Simulation summary

rev-vdW-DF2 predicts that Sb₄NBr [P3m1, no. 156] has a density of states within about 0.4 eV of the Fermi level of 0.367 states/eV per atom.